Calculated properties

r²SCAN gives a Ga atom (bonded to 4 O and 1 H; to 4 O without the defect; 1.79 Å from the defect) at interstitial H (charge -1; as H on metal; nearest metals Ga at 1.6 Å, Ga at 1.8 Å, Ga at 2.6 Å, Zn at 2.7 Å and Zn at 3.4 Å) in amorphous InGaZnO4 of low density (5.24 g/cm³) (remark: such values missed their lab check; a learned potential made the glass; usually not the lowest form at this charge) a C_Q(⁷¹Ga) of 11.5 MHz and an asymmetry parameter of the nuclear quadrupole interaction of 0.68.
HSE06 on r2SCAN geometries predicts that a Ga atom (bonded to 4 O; to 5 O without the defect; 3.93 Å from the defect) at an O vacancy (charge 0; the missing O was bonded to 3 Ga; nearest metals Ga at 1.6 Å, Ga at 1.6 Å, Ga at 1.9 Å, Ga at 3.4 Å and Ga at 3.5 Å) in amorphous form of Ga$_{2}$O$_{3}$ (remark: such values missed their lab check; a learned potential made the glass) has a C_Q(⁷¹Ga) of -7.0 MHz.